Computed values

HfSnS3Se (space group P3m1), +1.2% uniaxial strain along [1-100] by PBEsol → hole effective mass m$_{h}$* harmonically averaged over directions 0.301 m_e
ordered W$_{0.25}$Mo$_{0.75}$S$_{2}$ (space group Pmm2, orthorhombic), (010) biaxial strain, ε = +2% by rSCAN → hole effective mass m$_{h}$* harmonically averaged over directions 0.661 m_e
ordered Hf$_{0.5}$Ti$_{0.5}$O$_{2}$ (space group Pmc2$_{1}$, orthorhombic), (100) biaxial strain, ε = -1.5% by PBEsol → hole effective mass m$_{h}$* harmonically averaged over directions 4.289 m_e, energy relative to the unstrained structure 1.666 meV atom⁻¹, mean in-plane stress σ$_{∥}$ (positive = tensile) -0.817 GPa
Ga$_{7}$YP$_{8}$ (space group P3m1, trigonal) by PBE → hole effective mass m$_{h}$* harmonically averaged over directions 0.309 m_e
InGa$_{5}$P$_{3}$As$_{3}$ (space group P3m1, trigonal), under an applied pressure of 1.5 GPa by WC → hole effective mass m$_{h}$* harmonically averaged over directions 0.103 m_e
Y$_{3}$In$_{5}$N$_{8}$ (space group Cmm2, orthorhombic), (001) biaxial strain, ε = +1.2% by LDA (remark: doubtful) → hole effective mass m$_{h}$* harmonically averaged over directions 0.509 m_e
TiGeO$_{4}$ (space group Pmmm, orthorhombic), lattice parameters set to SnGeO$_{4}$ values by PBE → hole effective mass m$_{h}$* harmonically averaged over directions 1.823 m_e
Y2GeSiO7 (space group Cm), -1.5% uniaxial strain along [001] by r2SCAN (remark: doubtful) → hole effective mass m$_{h}$* harmonically averaged over directions 2.568 m_e
Li2SnWO6 (space group P4/m) by LAK (remark: doubtful) → hole effective mass m$_{h}$* harmonically averaged over directions 1.671 m_e
PbSbS2Br (space group C2/m) by WC (remark: doubtful) → hole effective mass m$_{h}$* harmonically averaged over directions 0.779 m_e
ordered Hf$_{0.75}$Ti$_{0.25}$S$_{2}$ (space group P-3m1, trigonal) by PBE+rVV10L → hole effective mass m$_{h}$* harmonically averaged over directions 0.784 m_e
sodium thioarsenate (space group P-43m, cubic) by PBEsol (remark: doubtful) → hole effective mass m$_{h}$* harmonically averaged over directions 4.407 m_e
In3GaSe3S (space group P3m1) by PBE+D4 → hole effective mass m$_{h}$* harmonically averaged over directions 0.168 m_e
ordered Hg$_{0.25}$Cd$_{0.75}$S (space group Cm, monoclinic) by PBE → hole effective mass m$_{h}$* harmonically averaged over directions 0.242 m_e
otavite (CdCO3) (space group R-3c), +1.5% biaxial strain in the (0001) plane by PBEsol → hole effective mass m$_{h}$* harmonically averaged over directions 1.647 m_e, energy relative to the unstrained structure 2.560 meV atom⁻¹, mean in-plane stress σ$_{∥}$ (positive = tensile) 2.488 GPa
strontium magnesium tungstate (space group I4/m, tetragonal), +1% uniaxial strain parallel to [001] by PBE (remark: doubtful) → hole effective mass m$_{h}$* harmonically averaged over directions 1.984 m_e
TiSiC$_{2}$ (space group P3m1, trigonal) by WC (remark: doubtful) → hole effective mass m$_{h}$* harmonically averaged over directions 0.701 m_e
Ba$_{3}$ZrSn$_{2}$O$_{9}$ (space group P-3m1, trigonal) by PBEsol (remark: doubtful) → hole effective mass m$_{h}$* harmonically averaged over directions 1.068 m_e
sodium bismuth sulfide (space group R-3m, rhombohedral) by LDA (remark: doubtful) → hole effective mass m$_{h}$* harmonically averaged over directions 1.279 m_e
Li$_{2}$GeTeO$_{6}$ (space group R3, rhombohedral), +2% biaxial strain in (0001), no Poisson relaxation by PBE+D3(BJ) → hole effective mass m$_{h}$* harmonically averaged over directions 2.334 m_e
potassium fluoride (space group Fm-3m, cubic), under an applied pressure of 5 GPa by PBE (remark: doubtful) → hole effective mass m$_{h}$* harmonically averaged over directions 2.429 m_e
arsenic triiodide (space group R-3, rhombohedral), -1% uniaxial strain parallel to [1-100] by LAK → hole effective mass m$_{h}$* harmonically averaged over directions 1.522 m_e
Ga$_{3}$PAs$_{2}$ (space group P3m1, trigonal) by LDA → hole effective mass m$_{h}$* harmonically averaged over directions 0.083 m_e
silica (space group P6$_{2}$22, hexagonal) by PBEsol (remark: doubtful) → hole effective mass m$_{h}$* harmonically averaged over directions 2.673 m_e
ordered Cs$_{0.5}$Rb$_{0.5}$Br (space group P4/mmm, tetragonal) by AM05 (remark: doubtful) → hole effective mass m$_{h}$* harmonically averaged over directions 1.532 m_e
BaPbHf$_{2}$O$_{6}$ (space group Pmm2, orthorhombic), uniaxial [001] strain of +2.4%, laterally clamped by PBE (remark: doubtful) → hole effective mass m$_{h}$* harmonically averaged over directions 1.803 m_e
8H-zinc sulfide, (0001) biaxial strain, ε = +1% by GLLB-SC → hole effective mass m$_{h}$* harmonically averaged over directions 0.449 m_e [expt.: unstrained ZnS (wurtzite, P63mc): hole mass = 0.6 m_e]
tetragonal scheelite NaO$_{4}$I, (001) biaxial strain, ε = -1.5% by GLLB-SC (remark: doubtful) → hole effective mass m$_{h}$* harmonically averaged over directions 9.049 m_e
calcium carbonate (space group Pnma, orthorhombic), (001) biaxial strain, ε = +1.6% by PBE+D3 (remark: doubtful) → hole effective mass m$_{h}$* harmonically averaged over directions 2.671 m_e
β-Si3N4 (space group P63/m), -2% biaxial strain in the (0001) plane by GFN1-xTB (tight binding) → hole effective mass m$_{h}$* harmonically averaged over directions 1.618 m_e, energy relative to the unstrained structure 11.79 meV atom⁻¹, mean in-plane stress σ$_{∥}$ (positive = tensile) -8.465 GPa
Al$_{4}$N$_{3}$F$_{3}$ (space group C2, monoclinic) by PBEsol → hole effective mass m$_{h}$* harmonically averaged over directions 1.919 m_e
Ca$_{3}$PCl$_{3}$ (space group Pm-3m, cubic), lattice parameters set to Ca$_{3}$AsCl$_{3}$ values by AM05 → hole effective mass m$_{h}$* harmonically averaged over directions 0.437 m_e